r2SCAN meta-GGA run on Mo1 Ni9 Ti2 (P4/mmm), Ag replacing Ni (site 3 of 4), sublattice concentration 1/36 finished: density of states within about 0.4 eV of the Fermi energy = 0.805 states/eV per atom, degree of spin polarisation around E_F = 39.26 %, net magnetic moment of the simulation cell (spin only) = 9.638 Bohr magnetons, largest atomic spin magnetic moment = 1.029 Bohr magnetons
r2SCAN meta-GGA run on Mg1 Pt1 Zr2 (P4mm), neutral Zr vacancy (13-fold site), 32 atoms per supercell finished: density of states within about 0.4 eV of the Fermi energy = 0.601 states/eV per atom
GGA-PBEsol run on Mo5Ge3 (C2/c), Bi substituting for Ge (next to 10 Mo), 1 in 12 finished: density of states within about 0.4 eV of the Fermi energy = 0.730 states/eV per atom
GGA-PBEsol run on Ba2 Li2 S5 Th1 (C2/m) finished: hole effective mass (harmonic mean over directions) = 0.678 m0
r2SCAN+SOC run on Ca1 Y3 (P6_3/mmc), Hf replacing Ca, sublattice concentration 1/6 (remark: doubtful: it includes the strain energy of another functional's geometry) finished: substitution energy E_sub = -0.17 eV
r2SCAN meta-GGA run on B1 W1 (C2/c), Ir replacing W, sublattice concentration 1/14 finished: a-axis length = 3.162 Å, b lattice parameter = 8.473 Å, cell parameter along the c axis = 3.090 Å, average nearest-neighbor distance at the 7-coordinate dopant site = 2.349 Å, relative change in volume per atom = 0.041 %
HSE06 hybrid DFT run on AuCu2 (I41/amd), (001) surface, 23.0 Å film finished: work function φ = 4.61 eV
r2SCAN meta-GGA run on C7 Hf2 Ta5 (R-3m), B replacing C (site 4 of 4), dopant: B, 14.3% finished: density of states within about 0.4 eV of the Fermi energy = 0.264 states/eV per atom